Computed values

crystal  symmetry  case  method  remark  result
ordered In0.5Ga0.5S  R3m  nanosheet, 3-layer slab  DFT-PBEsol  -  CBM effective mass 0.21 mₑ
InGa3AlP4As  Cm  -  PET-OMat-S+D3(BJ) (machine-learned potential)  -  cell volume per atom 22 Å³ per atom
SnC  P63mc  Ga substituting for Sn (site 2 of 2), 1 in 16  DFT-PBEsol  doubtful  ΔE_sub 0.3 eV
TiSSe  P3m1  neutral vacancy on the selenium sublattice, 27-atom supercell, elemental reference states  DFT (LDA)  -  defect formation enthalpy ΔH_f 2.1 eV
Cu2Al3(10-11) surface  P-3m1  film thickness 8.8 Å  DFT-PBE  -  specific surface energy 1.0 J/m2
HfZrTi4N6  Pm  -  DFT-PBE  -  cell volume per atom 10 Å³ per atom
Ga4Se3S  Cm  -  PBEsol+D3  -  harmonic average of the effective mass of holes over crystal directions 0.305 mₑ
AgPtNi2Cd3Sn3  Pm  -  AM05  -  D(E) averaged from about 0.4 eV below to about 0.4 eV above E_F 0.349 states/eV per atom
AlTaO4(110) surface  C2/m  film thickness 10.9 Å  DFT-PBE  -  calculated lowest direct bandgap 3.824 eV
akimotoite (MgSiO3)  R-3  (11-20) surface, 9.4 Å film  DFT (r2SCAN)  -  ionization potential 7.0 eV
TiCoSi(100) surface  Pnma  film thickness 6.1 Å  DFT-PBE  -  electron work function 4.6 eV
InGa2Sb3  I-4m2  neutral vacancy on the antimony sublattice (next to 4 Ga), 30-atom supercell, elemental reference states  DFT-PBEsol  -  defect formation enthalpy ΔH_f 3.0 eV